Computed values

Hf₆MnCa₇N₁₄ (R3̄) by DFT (r2SCAN) (remark: the magnetic order is undecided) -> largest atomic moment 2.91 μB, magnetisation 0.10 T, lead of parallel spins over the best other order 0.0 meV per magnetic atom
Co₂LaSrN₂ (P4₂/nnm) by DFT (r2SCAN) -> largest atomic moment 1.21 μB, magnetisation 0.00 T, size of the spin polarisation at Fermi level 0.00 %, lead of parallel spins over the best other order -47 meV per magnetic atom
FeCaSiO₅ (C2/c) by DFT (r2SCAN) -> largest atomic moment 2.98 μB, magnetisation 0.00 T, lead of parallel spins over the best other order -44 meV per magnetic atom
MoNbO₄ (P2₁) by r2SCAN+rVV10 -> largest atomic moment 0.41 μB, magnetisation 0.00 T, lead of parallel spins over the best other order -4 meV per magnetic atom
CoZrGe (Pnma) by DFT (r2SCAN) -> largest atomic moment 1.18 μB, magnetisation 0.00 T, size of the spin polarisation at Fermi level 0.00 %, lead of parallel spins over the best other order -10 meV per magnetic atom
Pr₇O₈Te₂ (I4mm) by r2SCAN+rVV10 (remark: 4f moments left out; the magnetic order is undecided) -> largest atomic moment 0.06 μB, magnetisation 0.02 T, size of the spin polarisation at Fermi level 29 %
KCr21S36 (P-3m1) by DFT (r2SCAN) (remark: the magnetic order is undecided) -> largest atomic moment 2.77 μB, magnetisation 0.53 T, size of the spin polarisation at Fermi level 100 %, lead of parallel spins over the best other order 0.0 meV per magnetic atom
Mn₁₂Ge₁₁O₃₆C (P1) by hybrid DFT (HSE06) (remark: the magnetic order is undecided) -> largest atomic moment 4.25 μB, magnetisation 0.00 T, lead of parallel spins over the best other order -20.6 meV per magnetic atom
Sn₂₆Pd₂₇Ti₂₅ (R3) by DFT (r2SCAN) (remark: the magnetic order is undecided) -> largest atomic moment 0.11 μB, magnetisation 0.01 T, size of the spin polarisation at Fermi level 1 %, lead of parallel spins over the best other order 1 meV per magnetic atom
TlV4Se6S2 (Cm) by DFT (r2SCAN) (remark: the magnetic order is undecided) -> largest atomic moment 1.44 μB, magnetisation 0.18 T, size of the spin polarisation at Fermi level 56 %, lead of parallel spins over the best other order 1 meV per magnetic atom
Cs₂Ni₅Al₂O₁₄As₂ (P1̄) by r2SCAN+U+rVV10 (remark: the magnetic order is undecided) -> largest atomic moment 1.66 μB, magnetisation 0.07 T, lead of parallel spins over the best other order -51.1 meV per magnetic atom
LaLuVO5 (Pnma) by hybrid DFT (HSE06) -> largest atomic moment 0.71 μB, magnetisation 0.00 T, lead of parallel spins over the best other order -10 meV per magnetic atom
VNb₁₀TiB₂₄ (P6̄m2) by DFT (r2SCAN) -> largest atomic moment 0.70 μB, magnetisation 0.00 T, size of the spin polarisation at Fermi level 0.00 %, lead of parallel spins over the best other order -9 meV per magnetic atom
FeNiP (P-62m) by DFT (r2SCAN) -> largest atomic moment 1.60 μB, magnetisation 0.00 T, size of the spin polarisation at Fermi level 0.00 %, lead of parallel spins over the best other order -19.6 meV per magnetic atom
GaRhNi₈ (Cmmm) by DFT (r2SCAN) -> largest atomic moment 0.88 μB, magnetisation 0.60 T, size of the spin polarisation at Fermi level 64 %, lead of parallel spins over the best other order 17 meV per magnetic atom
IrCeCaSrO₆ (P2₁) by r2SCAN+U -> largest atomic moment 0.48 μB, magnetisation 0.09 T, lead of parallel spins over the best other order 5 meV per magnetic atom
CrMnCuO₄ (P4₁22) by r2SCAN+U -> largest atomic moment 3.13 μB, magnetisation 0.97 T, lead of parallel spins over the best other order 23 meV per magnetic atom
RuGaCoCsO₆ (C222₁) by r2SCAN+rVV10 -> largest atomic moment 1.60 μB, magnetisation 0.00 T, lead of parallel spins over the best other order -41 meV per magnetic atom
MoIrO₄ (P2/c) by r2SCAN+U -> largest atomic moment 1.11 μB, magnetisation 0.18 T, size of the spin polarisation at Fermi level 99 %, lead of parallel spins over the best other order 41.7 meV per magnetic atom
LiFeVO4 (Imma) by r2SCAN+U -> largest atomic moment 3.97 μB, magnetisation 0.00 T, lead of parallel spins over the best other order -16 meV per magnetic atom
MgNiMnO4 (Imma) by r2SCAN+U -> largest atomic moment 2.63 μB, magnetisation 0.16 T, lead of parallel spins over the best other order -34.8 meV per magnetic atom
VTaC₂ (R3̄m) by DFT (r2SCAN) -> largest atomic moment 0.58 μB, magnetisation 0.00 T, size of the spin polarisation at Fermi level 0.00 %, lead of parallel spins over the best other order -12 meV per magnetic atom
Ti₁₁CuO₂₄ (Immm) by r2SCAN+U -> largest atomic moment 0.89 μB, magnetisation 0.00 T, size of the spin polarisation at Fermi level 0.00 %, lead of parallel spins over the best other order -37 meV per magnetic atom
MnY₃Si₅ (P6̄2m) by DFT (r2SCAN) -> largest atomic moment 2.98 μB, magnetisation 0.19 T, size of the spin polarisation at Fermi level 5 %, lead of parallel spins over the best other order 32 meV per magnetic atom